DFT results

We ran r2SCAN on rescaled PBEsol geometries on cleavage fracture on a (0001) plane decorated with Ti_Co substitutional defects in Co (#194) (4.78 Ti per nm² or 1 per 4 primitive cells of the plane, neutral cell, cut between atomic planes 1.98 Å apart) (remark: not checked against measurements) and found that its change in the rigid work of separation per Ti atom (from the pure crystal's) is -0.02 eV, its peak traction (in rigid separation, estimated at PBEsol's peak opening) is 33.4 GPa and its relative change in the peak traction (from the pure crystal's, estimated at PBEsol's peak opening) is -3.8 %.